Simulation summary

We ran PBEsol on rescaled r2SCAN geometries (VASP) on Sb_Al at the (111) intrinsic stacking fault in AlN in F-43m (charge q = 0, vs. the same site in the bulk crystal) (remark: not checked against measurements) and found that its segregation energy in a hexagonally stacked layer 0.3 Å from the fault centre towards the cation face is 0.358 eV, its relative defect energy ΔE at a hexagonal (h) site 2.2 Å from the fault mid-plane towards the anion-polar face is 0.166 eV and its relative energy of the site in a cubic-stacked layer 4.7 Å from the fault centre towards the anion-terminated face is 0.022 eV. We ran rev-vdW-DF2 on a bilayer of SnSSe (S-Sn-Se from the bottom) on GaSe in AbbA AbC stacking (anion positions in capital letters, lowest plane first, strained to remove the lattice mismatch) (remark: not checked against measurements; sensitive to the choice of valence shells) and found that its ΔE_stack (reference: AbbA BcA) is 81.94 meV per unit cell and its interlayer distance between facing atomic planes is 3.743 angstrom. We ran HISS on an O vacancy near the interface of Al2O3 on In-terminated InP(001) (0.1 Å into the amorphous Al2O3 from interface 1, the upper cation-terminated (001) face of InP against Al2O3, at a site bonded to 1 Al + 2 In) (remark: one site in one model; shallow levels aren't counted; includes a wider rearrangement of the stack; a lower structure may be missing) and found that its stable charge state at the VBM of InP is 2 e and its stable charge state at the CBM of InP is 0.00 e. When SiH2(NHtBu)2 adsorbed on chlorinated rutile TiO2(110), with 2.6 terminal Cl and 2.6 bridging Cl per nm² (undissociated, 0.44 molecules/nm²) is calculated with HSE06-D3//r2SCAN+rVV10 (remark: not checked against measurements; depends on the slab's thickness; at best metastable, as a reacted form is lower in r2SCAN+rVV10; a bond of the surface opens), the adsorption energy (negative if bound) is -1.59 eV. We ran PBEsol on r2SCAN geometries on the recoil ejection of MoH from the surface of H/Mo(110) at a coverage of 1.2 atoms/nm² (kick along the outward normal to the group MoH as a whole with ligands that it shared with its neighbours, which has 10 Mo-Mo and 2 H-Mo bonds to the surface and whose Mo lies 1.11 Å below the highest atom, 0.84 nm² cell at 0 K) (remark: the same calculation in r2SCAN missed its lab check on differences between elements' cohesive energies) and found that its energy cost of removing a neutral MoH group with both fragment and surface held rigid is 9.99 eV. When a nitrogen substitutional on oxygen neighboring a sodium substitutional on magnesium (NO–NaMg) in MgO (charge +1, spin 1/2, about Cs symmetry, nucleus: O with 1 N at 1.46 Å and 4 Mg at 2.01 to 2.26 Å, 1.46 Å from the atom with the most spin) is calculated with HSE06 (remark: this charge is never the stable one), the p-orbital spin population in the atom's PAW sphere is 0.083 electrons. We ran r2SCAN with semicore states on an O atom (bonded to 1 In and 3 Zn at 1.96 to 2.12 Å) (the higher in coupling of 2 such) in In-Zn-O in the amorphous phase (In:Zn at. ratio 2:1) (sample 7, generated by quenching, no defect introduced) (remark: such values missed their lab check; a learned potential made the glass; the sign means little, as η is near 1) and found that its ¹⁷O quadrupolar coupling constant C_Q is 2.42 MHz. We ran rev-vdW-DF2 on Al(C2H5)* + H* -> Al* + C2H6* on RuAl(110) (Al/Ru termination) (remark: this method missed its lab check) and found that its activation barrier with respect to the separately adsorbed reactants is 1.64 eV. When anatase TiO2 (I41/amd) with Ge at 3.12% of the Ti positions and a dopant density of 9.1 × 10²⁰ /cm³ (regularly spaced neutral dopants, constrained to the pristine r2SCAN cell, no SO coupling) is calculated with LAK on r2SCAN geometries (remark: not checked against measurements), the impurity potential seen by electrons 0.12 eV from EC at a crystal momentum transfer of 0.66 Å⁻¹ (rms matrix element × V_cell) is 44 eV Å³. We ran HSE06 on a substitutional nickel dopant (NiGe) in Ge (most stable configuration of each charge state) and found that its charge-state -2 relaxation volume, Fermi level pinned to the valence band edge is -2.4 Å3, its charge-state -2 relaxation volume, Fermi level pinned to the conduction band edge is -18.7 Å3, its lowest (most negative or least positive) strain derivative of the formation energy among defect orientations, (001) biaxial tension, charge state -2, Fermi level at the valence band maximum is -19 meV/%, its maximum dE_f/dε over defect orientations for biaxial tensile strain in the (001) plane, q = -2, EF at the VBM is 31 meV/%, its strain sensitivity of the defect formation energy under [110] uniaxial tensile stress, signed minimum over orientations (q = -2, Fermi level at VBM) is -45 meV/% and its max ∂E_form/∂ε for [110] uniaxial stress, tension positive, maximum taken over orientations, charge state q = -2, εF = VBM is 26 meV/%. When hexagonal 2H-MoSe2 (P63/mmc) with Se sites 1.56% occupied by Cl (5.0×10²⁰ dopants/cm³) (3D bulk layered phase, charge-neutral ordered dopants, undoped r2SCAN+rVV10 cell, 3m dopant site, no spin-orbit) is calculated with LAK on r2SCAN+rVV10 geometries (remark: not checked against measurements; another form is close in energy, and other methods may prefer it), the Bloch character of the unfolded band at the Fermi energy is 58 %, the Cl character of the band at the Fermi surface is 2.8 % and the Fermi-surface band character from the original atom on the dopant site, before substitution is 0.3 %. We ran PW6B95-D3(BJ)//ωB97X-D3(BJ) on the gas-phase abstraction Hf(CH3O)4 + NH2 → Hf(CH3O)3(HCHO) + NH3 (remark: the same calculation in ωB97M-V missed its lab check on activation energies) and found that its enthalpy barrier at 298 K with respect to the free reactants on the doublet potential energy surface is -24.1 kJ/mol. When a surface Hf atom (bonded to 6 O, and to O of the adsorbate; 1.5 Å below the adsorbate-free surface's top heavy atom; one of 2 alike) beside intact adsorbed Hf(OiPr)4 on hydroxylated monoclinic HfO2(-111), with 2.3 terminal OH and 2.3 bridging OH per nm² (coverage 0.57 per nm²) is calculated with PBEsol ΔSCF on r2SCAN+rVV10 geometries (remark: its lab check passed, but had no case like this; its calibration, in a metal, may not carry over; less sure for a transition metal in a compound), the Hf 4f7/2 binding energy (referenced to the vacuum level of the adsorbate-free surface, calibrated to one measured line) is 20.99 eV. We ran PBEsol ΔSCF on r2SCAN geometries on a cadmium substitutional on gallium neighboring a tin substitutional on gallium (CdGa–SnGa) in GaN (charge 0, atom: Cd with 4 N at 2.16 to 2.21 Å, part of the defect) (remark: such values missed their lab check, which had only other elements) and found that its Cd 3d BE shift referenced to the cadmium-on-gallium defect with charge -1 is 0.45 eV. When an AbA–BcB–CaC–BcB–AbA–BcB-stacked 6-layer WS2 slab (stacking listed bottom to top, anions in uppercase) is calculated with rev-vdW-DF2 with spin-orbit coupling (remark: not checked against measurements), the proportion of the conduction-band-edge state localised in layer 5 from the bottom is 35 % and the proportion of the conduction-band-edge state localised in layer 6 from the bottom is 11 %. When gaseous InCl3(OMe2) (name: trichloro(dimethyl ether)indium) is calculated with G0W0@ωB97X-D3(BJ)//ωB97X-D3(BJ) (remark: not checked against measurements), the electron binding energy of occupied level 20, numbered downward from the highest with degenerate levels taken together is 33.8 eV.